CuGa₃La₂Pd₄ [#115], neutral V_Pd (site 3 of 3), 30 atoms per supercell; HISS; near-Fermi-level density of states (DOS, window half-width ≈ 0.4 eV) 0.506 states/eV per atom
calcium oxide, As_O, 1 in every 16 substituted; DD-PBE0; calculated largest eigenvalue gap in the neighborhood of the Fermi level 3.643 eV; calculated gap between the highest occupied and lowest unoccupied levels 0.000 eV; net spin magnetisation per cell 1 μ_B; largest on-site spin moment 0.377 μ_B [expt.: undoped CaO (NaCl type, Fm-3m): band gap 7.0 eV (approximate value)]
cadmium oxide [#140]; rev-vdW-DF2 (remark: doubtful: it includes the strain energy of another functional's geometry); formation energy from the elements -1.1 eV/atom [expt.: CdO (NaCl structure, Fm-3m): formation enthalpy -61 kcal/mol]
HfTiNi2 [P21/m], (010) surface, 9.9 Å film; DFT-LDA; calculated band gap 0.0 eV